Computed values

1. Ir(cod) adsorbed on Si-terminated IrSi(011) (axes b < a < c), cod: 1,5-cyclooctadiene: rev-vdW-DF2 minimum adsorbate–surface Ir–Si distance 2.33 Å, minimum Ir(ads)-Ir(surf) bond distance 2.77 Å, longest iridium-carbon bond length in the adsorbate 2.22 Å, largest C-C bond length inside the adsorbate 1.54 Å